DFT results

Q: What does r2SCAN+rVV10 give for Sr3Ca6Sn2GeS12 (P3m1)?
A: The enthalpy of formation is -2.0 eV/atom.

Task: estimate the r2SCAN result for LiCuFeSnS4 (I-4).
Answer: enthalpy of formation -0.7 eV/atom

Q: What does HSE06 give for Pr2MoB2O9 (P-1)?
A: The enthalpy of formation is -2.8 eV/atom.

Task: estimate the r2SCAN result for AgNiCoO₄ (P2/c).
Answer: enthalpy of formation -1.0 eV/atom

Task: estimate the r2SCAN+rVV10 result for Cs₂NaNiPd₂RhTe₆ (C2/m).
Answer: enthalpy of formation -0.7 eV/atom

Task: estimate the r2SCAN+rVV10 result for AuSi₂P₃ (Cc).
Answer: enthalpy of formation -0.2 eV/atom

Task: estimate the r2SCAN result for CaDy₃Ni₆P₆O₂ (P4mm).
Answer: enthalpy of formation -1.5 eV/atom

Q: What does r2SCAN give for BiSbS3 (C2/m)?
A: The enthalpy of formation is -0.3 eV/atom.

Task: estimate the r2SCAN result for LaAl₂Si₂ (P3̄m1).
Answer: enthalpy of formation -0.5 eV/atom

Task: estimate the PBEsol result for rhenium triboride (P6̄m2).
Answer: enthalpy of formation -0.3 eV/atom

Q: What does r2SCAN give for HfNiSi (Pnma)?
A: The enthalpy of formation is -0.9 eV/atom.

Q: What does r2SCAN give for HfMnCo2 (Fm-3m)?
A: The enthalpy of formation is -0.3 eV/atom.